DFT results

HfI4 adsorbed on a full inhibitor layer of trimethoxy(propyl)silane (bound by Si(nPr)(OMe)3 + H* → SiC5H13O2* + CH4O; 2.8 per nm²) on amorphous SiO2 with 4.1 OH per nm² (1.45 nm² cell) was studied in ωB97M-V//r²SCAN+rVV10 (remark: not checked against measurements; one patch of a glass that a learned potential made; the slab has a lower form), where its molecular adsorption energy (negative if bound) equals -0.61 eV.